crystal & symmetry & case & functional & remark & result \\
\hline
monoclinic Mg₅HfAu₆(100) surface & C2/m, No. 12 & 20.9-Å-thick slab & r²SCAN & - & workfunction 4.10 eV \\
triclinic BaAg₂SnSe₃Te & P1, No. 1 & substitutional Al impurity at the Sn site, 1 out of 4 & HSE06 & - & calculated widest gap in the density of states around E_F 0.831 eV; calculated HOMO-LUMO energy gap ΔE_HL 0.000 eV \\
cubic TaFe₄In & F4̄3m, No. 216 & - & LDA & - & electronic density of states near the Fermi level (within about 0.4 eV) 1.009 states/eV per atom; spin polarisation in the vicinity of the Fermi level -12.69 %; largest atomic spin magnetic moment 1.581 Bohr magnetons \\
tetragonal ordered Ta₀.₅Nb₀.₅Mo₃ & P4/mmm, No. 123 & substitutional Cr impurity at the Nb site, 1 out of 4 & HSE06 & - & electronic density of states near the Fermi level (within about 0.4 eV) 0.398 states/eV per atom \\
Sb4STe5 & - & sheet & GGA-PBEsol & - & lattice parameter a 4.171 angstrom; unit-cell parameter b 7.205 angstrom; vertical distance between the top and bottom atoms 7.338 angstrom \\
NbPd7 & Fmmm & - & r²SCAN & doubtful & electronic density of states near the Fermi level (within about 0.4 eV) 0.600 states/eV per atom \\
w-BN & P63mc & Cl substituting for N, 4.17% Cl & SCAN+rVV10 & doubtful: the moment doesn't fit the electron count, so bands are partly filled on this k-mesh & M_tot per cell 1.75 Bohr magnetons; largest atomic spin magnetic moment 0.183 Bohr magnetons \\
tetragonal Sc₂RuCo & P4/mmm, No. 123 & - & r²SCAN & doubtful & mean carrier speed at the Fermi energy 5.113 10⁵ m/s \\
hexagonal BaMo₆Te₆ & P6̄, No. 174 & neutral Te-on-Mo antisite (site 1 of 2), supercell of 26 atoms & HSE06 & - & calculated widest gap in the density of states around E_F 0.433 eV; calculated HOMO-LUMO energy gap ΔE_HL 0.433 eV \\
tetragonal SrGa₆ & P4/mmm, No. 123 & neutral Ga monovacancy (5-fold site), 28-atom simulation cell, Ga-rich chemical potentials & PET-OMat-S (machine-learned potential) & - & formation energy 0.83 eV \\
Sc2MnTeO8 & Cmmm & Nb substituting for Te, 1 in 4 & HSE06 & - & substitution energy -3.75 eV \\
MgGePAs & I212121 & - & GGA-PBEsol & doubtful & average ε_∞ 10.84; n_avg (long-wavelength limit, mean over directions) 3.292 \\
rhombohedral Mo₂CoNiSi₂ & R3m, No. 160 & substitutional Zn impurity at the Si site (4-fold site), 1 out of 8 & r²SCAN & - & lattice parameter a 3.894 angstrom; length of lattice vector c 19.36 angstrom; average distance from the dopant site to its 4 nearest neighbors 2.468 angstrom; relative variation of the volume per atom 0.269 % \\
YAgSeTe & Cmm2 & neutral Se-on-Ag antisite, 32-atom cell, from the pure elements & GGA-PBEsol & - & formation energy 0.90 eV \\
CsRbMgCrH6 & P3m1 & - & SCAN+rVV10 & - & directionally averaged hole effective mass (harmonic mean) 3.247 m0; largest atomic spin magnetic moment 1.982 Bohr magnetons \\
monoclinic YNi₄InAl₂ & C2/m, No. 12 & - & BEEF-vdW & - & calculated band gap E_g 0.00 eV \\